{"compound": "180° polarization domain wall on the (100) plane of orthorhombic Hf0.5Zr0.5O2 (space group No. 29, Pca2_1)", "system": "with the tetragonal pattern kept and the polar layers in register, cations ordered in planes that alternate along c, at -3% biaxial strain across the polar axis", "method": "HSE06 on r2SCAN+rVV10 geometries", "remark": "not checked against measurements", "calculated bandgap energy (of a single domain, on the supercell's k-mesh) [eV]": 5.61, "calculated bandgap energy (with the walls, on the supercell's k-mesh) [eV]": 5.30, "valence band edge relative to the single-domain value [eV]": 0.17, "CBM shift with respect to the single domain [eV]": -0.14}
{"compound": "HfF4(100) with an extra HfF4 formula unit", "system": "ligand transfer F* + Hhfac → hfac* + HF, which hands hfac to the added Hf atom (originally bonded to 6 F), 1.52 nm² surface cell", "method": "HSE06-D3(BJ)//r2SCAN+rVV10", "remark": "not checked against measurements", "E_ads before reaction (negative = bound) [eV]": -1.11, "final-state energy before desorption, relative to the separated reactants [eV]": -0.50, "energy change of reaction at infinite separation of reactants and products, using the lowest-energy form of the surface found [eV]": -0.65}